Ag3SbS4 (No. 121), Vac_Ag defect, site 2a: 0 0 0 | r2SCAN with HSE06 band edges | (0/-) level relative to the valence band maximum: 0.08 eV | (0/-) level's depth below the conduction band minimum: 1.08 eV